Computed values

Formula & Space group & Case & Functional & Remark & Result \\
\hline
NiZnInSb & P3m1 & - & DFT-PBE & - & density of states within about 0.2 eV of the Fermi level 0.392 states/eV per atom; mean Fermi velocity 7.707 10⁵ m/s \\
In$_2$CTe & No. 160 & - & PBEsol+D3(BJ) & doubtful & density of states within about 0.2 eV of the Fermi level 0.015 states/eV per atom \\
1T-TaS2 & P-3m1 & sheet, 3 layers & DFT (LDA) & - & density of states within about 0.2 eV of the Fermi level 0.542 states/eV per atom \\
Al$_3$ZnNi$_3$Fe & No. 99 & - & DFT-PBE & - & density of states within about 0.2 eV of the Fermi level 0.593 states/eV per atom; shear modulus (Hill average) 76.75 GPa; Young's modulus (Hill average) 198.8 GPa; elastic constant C11 214.2 GPa; elastic constant C12 136.9 GPa; elastic constant C13 133.7 GPa \\
ordered Cd$_{0.5}$Zn$_{0.5}$(11$\bar{2}$0) slab & No. 187 & 5.8 Å film & PW91 & - & density of states within about 0.2 eV of the Fermi level 0.452 states/eV per atom \\
Heusler Ru$_2$AlTi(110) slab & No. 225 & 4.3 Å film & DFT-PBEsol & - & density of states within about 0.2 eV of the Fermi level 1.126 states/eV per atom \\
HfTiGe2Si2 & F222 & (110) surface, 6.5 Å film & DFT-PBE & - & density of states within about 0.2 eV of the Fermi level 0.484 states/eV per atom \\
NbS$_2$ & No. 164 & two-dimensional structure, 4 layers & PBE+D3(BJ) & - & density of states within about 0.2 eV of the Fermi level 0.552 states/eV per atom \\
IrGe & Pnma & (010) surface, 5.3 Å film & DFT-PBEsol & - & density of states within about 0.2 eV of the Fermi level 0.440 states/eV per atom \\
α-MoB$_2$(11$\bar{2}$0) slab & - & 10.6 Å film & rev-vdW-DF2 & - & density of states within about 0.2 eV of the Fermi level 0.509 states/eV per atom \\
rocksalt ZrN(110) slab & No. 225 & 9.7 Å film & DFT-PBEsol & - & density of states within about 0.2 eV of the Fermi level 0.347 states/eV per atom \\
GaAuSc(11$\bar{2}$0) slab & No. 186 & 8.9 Å film & DFT-PBE & - & density of states within about 0.2 eV of the Fermi level 0.725 states/eV per atom \\